{"compound": "Mn3Co4Al", "space_group": "P4/mmm", "method": "DFT-r2SCAN", "formation energy [eV/atom]": -0.23}
{"compound": "Al2SiTe", "space_group": "I-42d", "method": "r2SCANh", "formation energy [eV/atom]": -0.22}
{"compound": "YScMg6", "space_group": "P4/mmm, tetragonal", "method": "DFT-r2SCAN", "formation energy [eV/atom]": -0.06}
{"compound": "Lu3Pt2Ga9", "space_group": "Imm2", "method": "DFT-r2SCAN", "formation energy [eV/atom]": -0.67}
{"compound": "La5Pb3Se", "space_group": "P63/mcm", "method": "DFT-r2SCAN", "formation energy [eV/atom]": -1.17}
{"compound": "CaPrSi3", "space_group": "P2_1/m, monoclinic", "method": "DFT-r2SCAN", "formation energy [eV/atom]": -0.57}
{"compound": "La4Mg3Sn", "space_group": "R-3m, rhombohedral", "method": "DFT-r2SCAN", "formation energy [eV/atom]": -0.33}
{"compound": "Sc2CoGa8", "space_group": "P4/mmm, tetragonal", "method": "DFT-r2SCAN", "formation energy [eV/atom]": -0.47}
{"compound": "Hf2SnP", "space_group": "P6_3/mmc, hexagonal", "method": "r2SCAN+rVV10", "formation energy [eV/atom]": -0.92}
{"compound": "Ho2Pd6Be", "space_group": "Fm-3m, cubic", "method": "DFT-r2SCAN", "formation energy [eV/atom]": -0.95}
{"compound": "In5As3S3", "space_group": "Pmm2, orthorhombic", "method": "DFT-r2SCAN", "formation energy [eV/atom]": -0.52}
{"compound": "polar Dion–Jacobson phase CsNdNb2O7", "method": "DFT-r2SCAN", "formation energy [eV/atom]": -3.08}
{"compound": "Cd5Se4S", "space_group": "P3m1, trigonal", "method": "DFT-r2SCAN", "formation energy [eV/atom]": -0.77}
{"compound": "chalcopyrite BeGeAs2", "method": "r2SCAN+rVV10", "formation energy [eV/atom]": -0.24}
{"compound": "La4Mg3Al", "space_group": "R-3m, rhombohedral", "method": "DFT-r2SCAN", "formation energy [eV/atom]": -0.19}
{"compound": "MnFe2Co3", "space_group": "P4/mmm, tetragonal", "method": "DFT-r2SCAN", "formation energy [eV/atom]": -0.23}
{"compound": "Y4Bi3", "space_group": "I-43d", "method": "r2SCAN+rVV10", "formation energy [eV/atom]": -0.96}
{"compound": "In5S5Cl", "space_group": "P2_1/m, monoclinic", "method": "DFT-r2SCAN", "formation energy [eV/atom]": -0.79}
{"compound": "BaRhCd", "space_group": "C2/m, monoclinic", "method": "DFT-r2SCAN", "formation energy [eV/atom]": -0.32}
{"compound": "CuSc2Se4", "space_group": "Fd-3m, cubic", "method": "r2SCAN+rVV10", "formation energy [eV/atom]": -1.41}
{"compound": "KMgAsO4", "space_group": "Pna21", "method": "DFT-r2SCAN", "formation energy [eV/atom]": -2.12}
{"compound": "TlAs3O8", "space_group": "C2/c, monoclinic", "method": "DFT-HSE06", "formation energy [eV/atom]": -1.16}
{"compound": "Pt3Cu", "space_group": "Cmmm, orthorhombic", "method": "DFT-r2SCAN", "formation energy [eV/atom]": -0.14}
{"compound": "PaN", "space_group": "Fm-3m", "method": "r2SCAN+rVV10", "formation energy [eV/atom]": -1.85}